formula  space group  theory  result
SrPtPoO6  P312  r2SCAN  density of states effective mass for electrons 1.2 m_e; effective density of states in the conduction band at 300 K 3.1e+19 cm⁻³; energy separation to the next conduction band 1.99 eV; valence-band hole effective mass 2.8 m_e; density of states effective mass of holes 6.5 m_e; N<sub>V</sub> (300 K) 4.1e+20 cm⁻³
Co<sub>2</sub>BiCsCl<sub>8</sub>  R-3  r2SCAN+U+rVV10  density of states effective mass for electrons 18 m_e; effective density of states in the conduction band at 300 K 1.9e+21 cm⁻³; energy distance to the next-lowest conduction band with the same spin orientation 0.18 eV; valence-band hole effective mass 18 m_e; density of states effective mass of holes 17 m_e; N<sub>V</sub> (300 K) 1.8e+21 cm⁻³
YEr<sub>3</sub>Na<sub>4</sub>Se<sub>8</sub>  R-3m  r2SCAN+rVV10  density of states effective mass for electrons 1.2 m_e; effective density of states in the conduction band at 300 K 3.2e+19 cm⁻³; energy separation to the next conduction band 0.00 eV; valence-band hole effective mass 0.73 m_e; density of states effective mass of holes 1.4 m_e; N<sub>V</sub> (300 K) 4.4e+19 cm⁻³
CaMn(SeO4)2  I-4m2  r2SCAN+U  density of states effective mass for electrons 0.50 m_e; effective density of states in the conduction band at 300 K 8.8e+18 cm⁻³; energy distance to the next-lowest conduction band with the same spin orientation 1.15 eV; valence-band hole effective mass 8.5 m_e; density of states effective mass of holes 14 m_e; N<sub>V</sub> (300 K) 1.3e+21 cm⁻³
CdRb<sub>2</sub>Br<sub>3</sub>Cl  Immm  r2SCAN+rVV10  density of states effective mass for electrons 0.47 m_e; effective density of states in the conduction band at 300 K 8.1e+18 cm⁻³; energy separation to the next conduction band 2.11 eV; valence-band hole effective mass 2.4 m_e; density of states effective mass of holes 8.8 m_e; N<sub>V</sub> (300 K) 6.6e+20 cm⁻³
Np<sub>3</sub>Ba<sub>4</sub>LiO<sub>12</sub>  Im-3m  r2SCAN  density of states effective mass for electrons 15 m_e; effective density of states in the conduction band at 300 K 1.5e+21 cm⁻³; energy distance to the next-lowest conduction band with the same spin orientation 0.00 eV; valence-band hole effective mass 27 m_e; density of states effective mass of holes 18 m_e; N<sub>V</sub> (300 K) 1.9e+21 cm⁻³
Cs<sub>6</sub>O<sub>2</sub>BrCl  R3  r2SCAN+rVV10  density of states effective mass for electrons 0.39 m_e; effective density of states in the conduction band at 300 K 6e+18 cm⁻³; energy separation to the next conduction band 0.77 eV; valence-band hole effective mass 2.3 m_e; density of states effective mass of holes 5.1 m_e; N<sub>V</sub> (300 K) 2.9e+20 cm⁻³
Np<sub>3</sub>PbCs<sub>4</sub>O<sub>12</sub>  Im-3m  r2SCAN  density of states effective mass for electrons 6.7 m_e; effective density of states in the conduction band at 300 K 4.4e+20 cm⁻³; energy distance to the next-lowest conduction band with the same spin orientation 0.00 eV; density of states effective mass of holes 44 m_e; N<sub>V</sub> (300 K) 7.2e+21 cm⁻³; valence-band separation E<sub>v1</sub> − E<sub>v2</sub> within the VBM spin channel 0.00 eV
PuPr<sub>2</sub>N<sub>4</sub>  Pbam  r2SCAN  density of states effective mass for electrons 5.5 m_e; effective density of states in the conduction band at 300 K 3.2e+20 cm⁻³; energy distance to the next-lowest conduction band with the same spin orientation 0.00 eV; valence-band hole effective mass 10 m_e; density of states effective mass of holes 16 m_e; N<sub>V</sub> (300 K) 1.6e+21 cm⁻³
NpNaRbCl<sub>5</sub>  C2/c  r2SCAN+rVV10  density of states effective mass for electrons 18 m_e; effective density of states in the conduction band at 300 K 1.9e+21 cm⁻³; energy distance to the next-lowest conduction band with the same spin orientation 0.00 eV; separation between the spin-up and spin-down conduction band minima 0.77 eV; valence-band hole effective mass 12 m_e; density of states effective mass of holes 6.3 m_e
CoZnP<sub>2</sub>O<sub>7</sub>  C2  r2SCAN+U  density of states effective mass for electrons 36 m_e; effective density of states in the conduction band at 300 K 5.4e+21 cm⁻³; energy distance to the next-lowest conduction band with the same spin orientation 0.53 eV; valence-band hole effective mass 11 m_e; density of states effective mass of holes 11 m_e; N<sub>V</sub> (300 K) 9.2e+20 cm⁻³
Zn<sub>4</sub>RbAsP<sub>2</sub>  P4/mmm  r2SCAN  density of states effective mass for electrons 0.53 m_e; effective density of states in the conduction band at 300 K 9.6e+18 cm⁻³; energy separation to the next conduction band 1.03 eV; valence-band hole effective mass 0.57 m_e; density of states effective mass of holes 2.6 m_e; N<sub>V</sub> (300 K) 1e+20 cm⁻³
Rh<sub>2</sub>KRbO<sub>4</sub>  P-6m2  r2SCAN  density of states effective mass for electrons 5.8 m_e; effective density of states in the conduction band at 300 K 3.5e+20 cm⁻³; energy separation to the next conduction band 0.01 eV; valence-band hole effective mass 6.0 m_e; density of states effective mass of holes 11 m_e; N<sub>V</sub> (300 K) 9.6e+20 cm⁻³
RbV2IO8  C2/m  r2SCAN  density of states effective mass for electrons 1.9 m_e; effective density of states in the conduction band at 300 K 6.5e+19 cm⁻³; energy separation to the next conduction band 0.43 eV; valence-band hole effective mass 3.2 m_e; density of states effective mass of holes 3.4 m_e; N<sub>V</sub> (300 K) 1.6e+20 cm⁻³
Co<sub>2</sub>BaSi<sub>2</sub>O<sub>7</sub>  C2/c  r2SCAN+U  density of states effective mass for electrons 14 m_e; effective density of states in the conduction band at 300 K 1.2e+21 cm⁻³; energy distance to the next-lowest conduction band with the same spin orientation 0.00 eV; separation between the spin-up and spin-down conduction band minima 0.14 eV; valence-band hole effective mass 11 m_e; density of states effective mass of holes 7.0 m_e
KGeBr<sub>3</sub>  P2<sub>1</sub>/m  r2SCAN+rVV10  density of states effective mass for electrons 0.93 m_e; effective density of states in the conduction band at 300 K 2.3e+19 cm⁻³; energy separation to the next conduction band 0.07 eV; valence-band hole effective mass 2.7 m_e; density of states effective mass of holes 6.5 m_e; N<sub>V</sub> (300 K) 4.1e+20 cm⁻³